compound  space group  functional  states at Fermi level with spin-orbit coupling [per eV per atom]
BaMgPt  P4/nmm, No. 129  DFT-r2SCAN  0.27
In2Te  Cmcm  r2SCAN+rVV10  0.30
Ni4PdPt4  I4/mmm, No. 139  DFT-r2SCAN  1.28
Tl3Pu2O7  Cmmm  r2SCAN+rVV10  0.29
La2Pd4InSb3  P-4m2  DFT-r2SCAN  0.38
ZrPt9Ga2  P4/mmm, No. 123  DFT-r2SCAN  0.53
Ca3Au8Bi  R3m, No. 160  DFT-r2SCAN  0.38
Ac2AsBr2  R-3m, No. 166  r2SCAN+rVV10  0.31